Computed values

[Eliashberg theory (on r²SCAN's linear response, with PBEsol's spin-orbit correction)] Bi3Ba7O2 [I4/mmm]: linear specific heat coefficient γ_el (r2SCAN, incl. any SOC correction) = 15.14 mJ/(mol K²), superconducting transition temperature from anisotropic Eliashberg theory in r2SCAN, including any correction for spin-orbit coupling = 0.0 K, electron-phonon coupling strength = 0.33, isotropic Eliashberg T_c = 0.0 K, product λ⟨ω²⟩ of EPC constant and mean square phonon frequency in r2SCAN, with any SOC correction = 45 meV², Allen-Dynes logarithmic average frequency ω_ln (r2SCAN, any SOC correction included) = 7.9 meV
[r²SCAN] MgHfTaN3 [P63mc]: shear modulus G = 172 GPa, Young's modulus of elasticity = 418 GPa
[r²SCAN] Ca2YCu2Si2Se [R-3m], spin-orbit: if heavy: ρ_ph(300 K) along the most conductive axis = 14.51 μΩ·cm, ratio of the resistivity along the least conductive direction to that along the most conductive = 672.78, electrical resistivity due to phonon scattering at 77 K in the Ziman approximation, using r2SCAN with any correction for spin-orbit interaction = 2.71 μΩ·cm, relative increase in electron-phonon resistivity with temperature at 300 K in r²SCAN (spin-orbit correction included, if any) = 0.387 % per K, Drude relaxation time at 300 K (r2SCAN, with any spin-orbit correction) = 21.6 fs, plasma frequency (r2SCAN, with any SOC correction) = 3.22 eV
[r²SCAN+rVV10] CuAu-ordered AlGaAs2 [P-4m2]: volume = 23 Å3/atom
[r²SCAN] half-Heusler titanium nickel tin [F-43m]: net magnetic moment μ = 0.0 μB per atom
[r²SCAN] Ti3Ge [I-4]: ΔE_f = -0.5 eV per atom
[G0W0@r²SCAN] Al2MgSiN4 [Pmn21]: calculated smallest direct gap from G0W0 with spin-orbit coupling = 6.56 eV, calculated G0W0+SOC direct–fundamental gap difference = 0.16 eV
[HSE] spinel magnesium indium oxide [Fd-3m]: calculated minimum direct band gap = 3.54 eV
[PBE0] Hf3Lu4O12 [P-1] (remark: without LO-TO splitting): highest optical phonon frequency at Γ = 744 cm^-1
[phonons alone in r²SCAN, at 300 K] AlGaZn2Li4 [P-4m2], spin-orbit: if heavy: intrinsic (phonon-limited) resistivity ρ at 300 K = 7.16 μΩ·cm, electron mean free path λ at 300 K (r2SCAN, with any SOC correction) = 16.0 nm
[Boltzmann equation in PET-MAD, on a structure that the potential relaxed and DFT didn't] InNaTe2 [I-42d], temperature: 300: mean phonon thermal conductivity κ_ph at 300 K from the Peierls-Boltzmann equation with a learned interatomic potential = 0.70 W m-1 K-1, highest principal lattice thermal conductivity at 300 K from the Peierls–Boltzmann equation with a machine-learned force field = 0.76 W m-1 K-1, smallest principal value of the MLIP-based BTE lattice thermal conductivity tensor at 300 K = 0.58 W m-1 K-1, ratio of maximum to minimum directional lattice thermal conductivity at 300 K from the Boltzmann transport equation with a machine learning interatomic potential = 1.31, mean lattice contribution to the thermal conductivity at 300 K with all elements monoisotopic (Boltzmann equation, machine-learnt potential) = 0.70 W m-1 K-1, average phonon broadening relative to mode frequency at 300 K from the BTE with a machine-learning force field = 5.06 %
[r²SCAN] Sn2Cs4Br3Cl9 [Cm]: calculated minimum direct band gap = 2.62 eV